Computed values

At the r²SCAN level, Sr3LaGe4O12 (Im-3m) shows a net magnetic moment μ of 0.00 μ_B/atom.

At the r²SCANh level, F4KNaNb2O4 (Pnma, orthorhombic) shows a net magnetic moment μ of 0.00 μ_B/atom.

According to r²SCAN+D4, BYb (Cmcm, orthorhombic) has a net magnetic moment μ of 0.00 μ_B/atom.

According to GGA-PBEsol, CaF3LaO4W (Cc, monoclinic) has a net magnetic moment μ of 0.00 μ_B/atom.

At the r²SCAN level, CsCu3Se3 (Pm-3n, cubic) shows a net magnetic moment μ of 0.00 μ_B/atom.

According to r²SCAN+rVV10, Ba3SiTe5 (Pnma, orthorhombic) has a net magnetic moment μ of 0.00 μ_B/atom.

According to r²SCAN, BeGeLi2S4 (I-4, tetragonal) has a net magnetic moment μ of 0.00 μ_B/atom.

At the HSE level, LiGaGeO4 (R3) shows a net magnetic moment μ of 0.00 μ_B/atom.

At the r²SCAN+rVV10 level, iron ditelluride (Pa-3, cubic) shows a net magnetic moment μ of 0.00 μ_B/atom.

At the r²SCAN level, Co8Sn (I4/mmm, tetragonal) shows a net magnetic moment μ of 1.58 μ_B/atom.

At the r²SCAN+D4 level, AuBiTe3 (R3m, rhombohedral) shows a net magnetic moment μ of 0.00 μ_B/atom.

At the r²SCAN level, GaMoTc2 (P42/mmc, tetragonal) shows a net magnetic moment μ of 0.00 μ_B/atom.

At the r²SCAN level, MgRhIrS4 (Imma) shows a net magnetic moment μ of 0.00 μ_B/atom.

At the r²SCANh level, Zn2Ti3O8 (R32) shows a net magnetic moment μ of 0.00 μ_B/atom.

According to HSE, As2Cd3HgIn2S4 (Pm, monoclinic) has a net magnetic moment μ of 0.00 μ_B/atom.

According to r²SCAN, Cu3Ge15O26 (Pm) has a net magnetic moment μ of 0.00 μ_B/atom.

According to r²SCAN, CoFeSi2 (P21/m, monoclinic) has a net magnetic moment μ of 0.00 μ_B/atom.

At the r²SCAN level, NiCuAl3Ge (R3m) shows a net magnetic moment μ of 0.00 μ_B/atom.

At the r²SCAN level, Ca2NiO4 (Pbam, orthorhombic) shows a net magnetic moment μ of 0.00 μ_B/atom.

At the r²SCAN level, HgLiMg4Si (P4/mmm, tetragonal) shows a net magnetic moment μ of 0.00 μ_B/atom.

According to r²SCAN, MoN3Ti4 (Cmcm, orthorhombic) has a net magnetic moment μ of 0.00 μ_B/atom.

According to r²SCAN+D4, As2SeTe2 (R-3m, rhombohedral) has a net magnetic moment μ of 0.00 μ_B/atom.

According to r²SCAN, Ba4Er3O18Pa3Ra2 (C2/m, monoclinic) (remark: 4f moments left out) has a net magnetic moment μ of 0.00 μ_B/atom.

At the r²SCAN level, HfO4Sr2 (Pbam, orthorhombic) shows a net magnetic moment μ of 0.00 μ_B/atom.